DFT results

c-BN, hydrogen in an interstitial position adjacent to a missing nitrogen atom, spin-1/2 defect with charge +1 in a roughly C_3v configuration
functional: PBEsol on HSE06 geometries
N↑ − N↓ summed over all B atoms: 0.69 electrons
N↑ − N↓ summed over all H atoms: 0.16 electrons
N↑ − N↓ summed over all N atoms: 0.15 electrons